Calculated properties

single Ge-for-Si substitution in the terminating Ni/Si plane of NiSi(010), axes b < a < c by RPBE on rescaled rev-vdW-DF2 geometries (remark: the same calculation in rev-vdW-DF2 missed its lab check on pure metals) → E<sub>sub</sub> (Ge replacing Si, solid Ge and Si as references) -0.13 eV, energy of the impurity at this site relative to the same kind of site 5.0 Å deep (negative means more stable here) -0.65 eV
gas-phase EI fragmentation CF<sub>3</sub>CH=CHF + e⁻ → [F]⁺ + CF<sub>3</sub>CHCH + 2e⁻, parent molecule: (E)-1,3,3,3-tetrafluoropropene by ωB97M-V//ωB97X-D3(BJ) → thermochemical onset at 0 K 22.81 eV
CO<sub>2</sub> on the mixed aluminum/scandium-terminated Al<sub>3</sub>Sc (111) surface by optB88-vdW//rev-vdW-DF2 (remark: the same calculation in rev-vdW-DF2 missed its lab check) → adsorption energy E<sub>ads</sub> (negative = bound) -1.35 eV, formation energy relative to H<sub>2</sub>O(g), CH<sub>4</sub>(g) and H<sub>2</sub>(g) 0.53 eV
SiF<sub>2</sub>I(ads) → SiF<sub>2</sub>(ads) + I(ads) on Si-terminated C54-phase TiSi<sub>2</sub>(111) by rev-vdW-DF2 (remark: this method missed its lab check) → reaction barrier measured from the adsorbed reactant 0.10 eV